| compound | symmetry | case | method | remark | result |
|---|---|---|---|---|---|
| Al(C2H5)Cl2 adsorbed on Al/Sc-terminated Al3Sc(111) | - | - | rev-vdW-DF2 | - | length of the longest Al-Cl bond within the adsorbed species 2.40 angstrom |
| gaseous AlH(iPr) | - | name: hydrido(isopropyl)aluminium | ωB97X-D3(BJ) | - | center–ligand internuclear distance R(Al–H) 1.611 angstrom; center–ligand internuclear distance R(Al–C) 1.985 angstrom; θ(C–Al–H) 114 ° |
| gas-phase reaction Al(CH3CH(CH2)CH3)Cl2 → AlHCl2 + CH3C(CH2)CH3 | - | - | optB88-vdW//PBE0-D3(BJ) | the same calculation in ωB97M-V missed its lab check | ΔH_298K of reaction 101.1 kJ/mol |
| bare Mo(110) | - | O atom (in OH; bonded to H, and to 3 Mo of the surface; one of 2 alike) of reacted H2O2 (split into 2 × OH (on Mo)), coverage 0.89 per nm² | r2SCAN+rVV10 | other products may be lower | bonded O–H distance 0.96 angstrom; closest O–Mo contact distance to the surface 2.14 angstrom; longest adsorbate–surface O–Mo bond 2.23 angstrom; height h above the top non-H atom of the adsorbate-free slab 1.4 angstrom |
| wurtzite GaN | P6<sub>3</sub>mc | F<sub>N</sub> defect | r2SCAN | - | d<sub>NN</sub>(F–Ga) at q = +2 2.18 angstrom; displacement of F from the lattice site in charge state +2 0.02 angstrom; d<sub>NN</sub>(F–Ga) at q = 0 1.94 angstrom; displacement of F from the lattice site in charge state 0 1.13 angstrom |
| Si<sub>22</sub>C<sub>22</sub>O<sub>33</sub>H<sub>66</sub> model of organosilicate glass (SiCOH) with a methyl-to-silicon ratio of 1 | - | reaction Si-O + HBr → Si-Br + H-O of one molecule with one Si-O bond, minimum from a search over such bonds | rev-vdW-DF2 on r2SCAN+rVV10 geometries | barely checked against measurements; the glass is a bond-switching model; probably about 0.2 eV too low, to judge by coupled cluster on molecules | energy of the transition state with respect to the separated reactants (free molecule and glass) 0.69 eV |
| reaction Al(CH3CH(CH2)CH3)2* + Co(tmeda)Cl2* → Al(CH3CH(CH2)CH3)2Cl* + Co(tmeda)Cl* on Al/Co-terminated CoAl(110) | - | tmeda: tetramethylethylenediamine | rev-vdW-DF2 | this method missed its lab check; close to its periodic image, so may depend on the cell's size; no saddle, as the path falls straight to the products; the top lies below the separated reactants or products | barrier along the proposed path, relative to the separately adsorbed reactants -0.48 eV |
| the reaction Ni(CH2CHCH2)(Cp)* → Ni(Cp)* + CH2CHCH2* on Ni/Si-terminated NiSi(111) | - | - | harmonic transition-state theory on optB88-vdW//rev-vdW-DF2 | the same calculation in rev-vdW-DF2 missed its lab check on barriers | log10 k<sub>f</sub>(200 °C) in s⁻¹ 8.7; log10 k<sub>f</sub>(300 °C) in s⁻¹ 9.6; log10 k<sub>f</sub>(400 °C) in s⁻¹ 10.2; 300 °C reverse rate constant per site at unit coverages, log10(k/s⁻¹) -11.9; base-10 logarithm of the reactive sticking coefficient at 300 °C 0.0 |
| amorphous InGaZnO4 | - | In atom (bonded to 6 O at 2.07 to 2.32 Å), defect-free, quenched sample 4 | LAK on r2SCAN geometries | such values missed their lab check, which had only other elements; a learned potential made the glass | indium-115 quadrupolar coupling C_Q -201 MHz |
| gas-phase dissociation ZnEt(NiPr2)⁺ → Zn(NiPr2)⁺ + C2H5 | - | - | ωB97M-V//ωB97X-D3(BJ) | not checked against measurements; a ground state's spin is unsure | 0 K dissociation energy 3.01 eV |
| wurtzite AlN | P63mc | Ge on N's site, net spin 0 μB at charge +5 and 1 μB at charge +4 | DD-r2SCAN | one charge is never the lowest (negative U); an unsure charge correction; one vibration describes it poorly; such values missed their lab check | Huang–Rhys S of the final charge state +5 after a vertical transition at the geometry of charge state +4 57; ħΩ (charge +5, +5/+4 configuration coordinate) 30 meV; Huang–Rhys S of the final charge state +4 after a vertical transition at the geometry of charge state +5 73; ħΩ (charge +4, +5/+4 configuration coordinate) 20 meV |
| c-Si | - | (N<sub>i</sub>–C<sub>Si</sub>) defect complex, charge -1, Cs symmetry, atom: the defect's C, with 4 Si as neighbours | r2SCAN | - | largest eigenvalue of the on-site force-constant matrix (all other atoms held fixed) 19.8 eV/Å²; self-force constant along the middle principal axis with the rest of the lattice frozen 14.2 eV/Å²; lowest eigenvalue of the single-atom Hessian (all other atoms frozen) 12.5 eV/Å² |
| organosilicate glass (SiCOH) with one methyl group to three Si (modelled as Si30C10O55H30) | - | reaction Si-CH3 + HCl → Si-Cl + CH4 of one molecule with one Si-CH3 bond, mean over 3 typical bonds | PBE0-D3(BJ) on r2SCAN+rVV10 geometries | the same calculation in r2SCAN+rVV10 missed its lab check on reaction energies; the glass is a bond-switching model | ΔE<sub>r</sub> (free gas + empty glass → reacted glass + free gaseous byproduct, < 0 if favorable) -0.95 eV |
| the gas-phase dissociative ionization e⁻ + SiH3(SMe) → SiH2(SMe) + H⁺ + 2 e⁻ | - | - | ωB97M-V//ωB97X-D3(BJ) | not checked against measurements | 0 K thermochemical limit for the reaction 17.27 eV |
| ZrO<sub>2</sub>:Nd (Pca2₁, 6.25% cation-site substitution, 1.56% of O sites vacant for charge balance) | - | (111) film, ε<sub>xx</sub> = ε<sub>yy</sub> = 0%, single SQS cell (Zr<sub>30</sub>Nd<sub>2</sub>O<sub>63</sub>) | r2SCAN+rVV10 | not checked against measurements | tr(ε^S)/3 (static, relative) 25.9; static dielectric constant normal to the film at fixed strain 25.8; mean electronic dielectric constant 5.00; low-frequency dielectric constant along [100], the long axis, at constant strain 21.8; b-axis static k value at fixed strain 27.0; static relative permittivity ε<sub>r</sub> along the polar c-axis at constant strain 28.9 |
| amorphous Al2O3 with 7.2 F per nm² | - | reaction F* + MoOCl4 → MoOFCl4* (bound by one of its O in the place of that F), 1.11 nm² cell | ωB97M-V//r2SCAN+rVV10 | r2SCAN+rVV10 missed its lab check on barriers; includes a rearrangement of the surface; one patch of a glass that a learned potential made; the slab has a lower form | ΔE‡ (from the adsorbed state) 1.38 eV |